First-principles data

According to the Bethe-Salpeter equation (on r2SCAN's bands), Rb₂N₄OC in Fmm2 has a Bethe-Salpeter binding energy Eb of the first singlet exciton of 3.671 eV, an offset of the lowest optically bright exciton above S1 of 2665 meV, a total oscillator strength of the first bright excitonic transition of 0.23 per nm³, an oscillator strength of the first bright exciton along its strongest polarization direction of 0.7 per nm³ and an E(S1) − E(T1) of 1050.2 meV.
According to the Bethe-Salpeter equation (on r2SCAN's bands), KC2N3 in Cmcm has a Bethe-Salpeter binding energy Eb of the first singlet exciton of 1.477 eV, an energy offset ΔE of the lowest optically bright exciton from the lowest singlet state of 0.000 meV, a total oscillator strength of the first bright excitonic transition of 6.65 per nm³, an oscillator strength of the first bright exciton along its strongest polarization direction of 19.9 per nm³ and an E(S1) − E(T1) of 671.2 meV.
According to the Bethe-Salpeter equation (on r2SCAN's bands), MnSr₂LiH₆ in R3̄m has a Bethe-Salpeter binding energy Eb of the first singlet exciton of 1.114 eV, an energy of the first non-dark singlet exciton relative to the lowest singlet of 695 meV and an E(S1) − E(T1) of 416.6 meV.
According to the Bethe-Salpeter equation (on r2SCAN's bands), Na₃PO₃S in R3c (gap: G0W0) has a Bethe-Salpeter binding energy Eb of the first singlet exciton of 1.045 eV, an energy offset ΔE of the lowest optically bright exciton from the lowest singlet state of 407 meV, an energy of the first non-dark singlet exciton relative to the lowest singlet of 104 meV, a total oscillator strength of the first bright excitonic transition of 2.42 per nm³, an oscillator strength of the first bright exciton along its strongest polarization direction of 3.6 per nm³ and an E(S1) − E(T1) of 663.1 meV.